N12 gives Bi2VSbO8 in I-4, No. 82 (remark: doubtful: it includes the strain energy of another functional's geometry) an energy relative to the composition-weighted average of BiVO4 and BiSbO4 in their I41/a forms of 12.48 meV/atom.
BLYP predicts that Na2CdSe2 in P3m1, No. 156 has an orientationally averaged effective hole mass (harmonic average) of 0.305 m_e.
DFT (r2SCAN) gives Cu2GaAlS4 in I-4, No. 82 an ε_s of 9.
r2SCAN+SOC predicts that Cd3Pt4In in I4/mmm, No. 139 has a theoretical bandgap energy of 0.0 eV.